Computed values

Task: estimate the LAK on r2SCAN geometries result for an In atom (bonded to 5 O at 2.08 to 2.17 Å) in amorphous InGaZnO4 with a low mass density of 5.53 g cm⁻³ (quenched structure 6, no defects) (remark: such values missed their lab check, which had only other elements; a learned potential made the glass; the sign means little, as η is near 1).
Answer: ¹¹⁵In NMR quadrupolar coupling parameter C_Q 128 MHz

Task: estimate the r2SCAN on r2SCAN+rVV10 geometries result for a C atom (bonded to 2 H, C and P) of intact adsorbed BuPO3H2 on hydroxylated monoclinic HfO2(-111), with 2.3 terminal OH and 2.3 bridging OH per nm² (coverage 0.76 per nm²) (remark: at best metastable, as a reacted form is lower).
Answer: ground-state partial charge on C from Bader analysis -0.61 e, q_Bader(C) with the core hole (hole charge included) -1.37 e and number of electrons gained by the adsorbate on core-hole formation from Bader analysis, which overestimates the charge transfer 0.11

Task: estimate the RPBE//r2SCAN+rVV10 result for the reaction O-H* + CoCp2 → O-Co(C5H5)* + CpH (first ligand exchange) on α-cristobalite SiO2(101) terminated by 4.9 non-geminal single silanol groups per nm² (periodic surface cell, 1.63 nm²) (remark: not checked against measurements).
Answer: pre-reaction adsorption energy, negative when bound 0.27 eV and energy of reaction from isolated reactants to adsorbed products, before any product desorbs 0.82 eV

Task: estimate the RPBE ΔSCF on r2SCAN+rVV10 geometries result for a surface Rh atom (bonded to H and 9 Rh; level with the adsorbate-free surface's top heavy atom; one of 2 alike) beside reacted SiH(NMe2)3 (split into C6H18N3Si (on Rh) and H (on Rh)) on clean Rh(111) (adsorbate coverage of 1.01 per nm²) (remark: its lab check passed, but had no case like this; other products may be lower).
Answer: Rh 3d5/2 binding energy (referenced to the Fermi level, calibrated to one measured line) 306.74 eV and XPS chemical shift of Rh 3d5/2 from the substrate component -0.48 eV

Task: estimate the detailed balance with unit sticking on r2SCAN+rVV10//rev-vdW-DF2 result for AlCl3 on the (111) surface of molybdenum (remark: the same calculation in rev-vdW-DF2 missed its lab check on binding energies).
Answer: log10 k_des(200 °C) in s⁻¹ -28.8, log10 k_des(300 °C) in s⁻¹ -20.9 and log10 k_des(400 °C) in s⁻¹ -15.4

Task: estimate the r2SCAN result for the (Te_{Si} + O_{i}) complex in Si (Cs-symmetric defect, net charge +1).
Answer: O–Si separation averaged over 2 neighbours of the defect's oxygen atom (64-site supercell, single-k-point sampling) 1.615 Å and total magnetic moment (spin contribution) 1 μ_B

Q: What does rev-vdW-DF2//r2SCAN+rVV10 give for the reaction Ta(NtBu)(NMe2)3 → C10H26N4Ta* + H* (by C-H scission; Ta(NtBu)(NMe2)3 = (tert-butylimido)tris(dimethylamido)tantalum) at a full inhibitor layer of aniline (bound by aniline → C6H6N* + ½ H2; 1.9 per nm²) on bare Ru(0001) (1.57 nm² cell) (remark: not checked against measurements)?
A: The ETS relative to the separated reactants is -0.17 eV, the ETS − EIS, with the adsorbed state as initial state (IS) is 0.77 eV, the ETS(inhibited) − ETS(uninhibited), each at its best site is 2.61 eV and the ΔE, separated reactants → adsorbed products is -0.75 eV.

Q: What does harmonic transition-state theory on optB88-vdW//rev-vdW-DF2 give for Ti(NH2)I* → Ti(NH2)* + I* on N/Ti-terminated TiN(100) (remark: the same calculation in rev-vdW-DF2 missed its lab check on barriers)?
A: The log10 of the forward rate constant in s⁻¹ at 200 °C is -1.5, the log10 of the forward rate constant in s⁻¹ at 300 °C is 1.2, the log10 of the forward rate constant in s⁻¹ at 400 °C is 3.1 and the log10(k_rev/s⁻¹) at 300 °C, per site at unit coverages is 13.1.